formula; space group; system; functional; remark; result
indium zinc oxide (amorphous, 1 In per 1 Zn); -; "O atom (bonded to 3 In and 1 Zn; 2.48 Å from the defect) at an O vacancy holding two H (charge 0; as two H on metals; the missing O was bonded to 4 In; nearest metals In at 2.1 Å, In at 2.1 Å, In at 2.3 Å, In at 2.5 Å and In at 3.5 Å)"; LAK on r2SCAN geometries; "such values missed their lab check; a learned potential made the glass; includes a lasting rearrangement of the glass"; quadrupole coupling C_Q of ¹⁷O 1.64 MHz
tungsten; Im-3m; (4 3 -1) facet, stepped surface with (110) terraces, unreconstructed; GGA-PBEsol; not checked against measurements; work function 4.6 eV
ScAl7N8; Cm; Cl on N's site, an ordered alloy, on the 2a site with 4 Al neighbours at a mean 1.94 Å; HSE; -; "highest stable charge 2 e; lowest stable charge -1 e"
clean tungsten (110) versus OH-terminated amorphous SiO2 (4.1 OH/nm²); -; "initial uptake of WCl5 after the inhibitor acetylacetone (enol) (100 Pa; a full layer wherever it stays), precursor partial pressure 10 Pa"; transition-state theory on r2SCAN+rVV10 (no better than guessing on published processes); "this method missed its lab check on sticking probabilities; first steps on ideal surfaces, not a film's selectivity; one patch of a glass that a learned potential made; the limits are for a further step that takes 1 s or no time; the slab has a lower form; this approach missed its lab check on selectivity; uptake on W(110) is rough"; "lower limit of log10 of the uptake rate on W(110) over that on SiO2 (250 °C) -9.5; lower limit of log10 of the uptake rate on W(110) over that on SiO2 (400 °C) -10.8; lower limit of log10 of the uptake rate on W(110) over that on SiO2 (550 °C) -11.3; upper limit of log10 of the uptake rate on W(110) over that on SiO2 (250 °C) -3.8; upper limit of log10 of the uptake rate on W(110) over that on SiO2 (400 °C) -3.3; upper limit of log10 of the uptake rate on W(110) over that on SiO2 (550 °C) -2.7"
otherwise H-covered Si(001)-2×1; -; band of the rock of SiH3 bonded to Si (2 modes per cell) at the reacting site after the step Si2H6(g) → Si2H5* + H* (at the two atoms of one dimer (bare Si and bare Si)), 2.4 nm² cell; rev-vdW-DF2; "not checked against measurements; the product may have lower forms"; infrared intensity (per cell, field normal to the surface) 9.8 km/mol
non-crystalline In–Ga–Zn oxide with [In]:[Ga]:[Zn] = 1:2:1; -; "O atom (neighbours Ga at 1.85 Å (which has 4 O), Zn at 1.94 Å (4 O), In at 2.21 Å (6 O); H at 2.11 Å; 2.11 Å from the defect) at interstitial H (charge 0; as H on metal; nearest metals Zn at 1.8 Å, Ga at 2.2 Å, In at 3.2 Å, In at 3.3 Å and Ga at 3.3 Å)"; HSE06 on r2SCAN geometries; "a learned potential made the glass; the structure isn't a minimum in HSE06; this form is never the stable one in HSE06"; "isotropic ¹⁷O hyperfine coupling -74.0 MHz; principal ¹⁷O hyperfine value (smallest in size) -40.0 MHz; principal ¹⁷O hyperfine value (middle in size) -40.0 MHz; principal ¹⁷O hyperfine value (largest in size) -142 MHz"
ZB gallium arsenide; -; Ir interstitial, net magnetization 1 μB (q = 0), 0 μB (q = -1); HSE; "the carrier changes its orbital on the way; such barriers missed their lab check, and real ones can be far lower"; "classical capture barrier from the configuration-coordinate curves (electron capture at charge 0) 0.00 eV; Marcus capture barrier (electron capture at charge 0) 0.00 eV"
TiN(111) with a complete O monolayer at the would-be N positions and 1/3 ML of H bound to O; -; "Cl atom (bonded to Mo, and to Ti of the surface; accepting an H bond from O; one of 2 alike) of intact adsorbed MoCl5, θ = 1.08 nm⁻²"; PBEsol ΔSCF on r2SCAN+rVV10 geometries; "its lab check passed, but had no case like this; an idealized termination; may be in another magnetic state; a bond of the surface opens"; core-level Cl 2p3/2 binding energy (from the Fermi level, calibrated to one measured line) 197.98 eV